Computed values

rev-vdW-DF2 predicts that orthorhombic lanthanum yttrium scandium antimonide (LaYSc2Sb2) (space group Imma, no. 74) (remark: doubtful: it includes the strain energy of another functional's geometry) has an energy of mixing from YScSb and LaScSb in the P4/nmm structure of 17.42 meV/atom.